Task: estimate the r2SCAN+U result for hexagonal Mg2Co3O8 (space group P6_3mc, no. 186) (for T = 300 K).
Answer: phonon frequency below which 50% of the heat is carried 90 cm⁻¹ and phonon frequency below which 90% of the heat is carried 207 cm⁻¹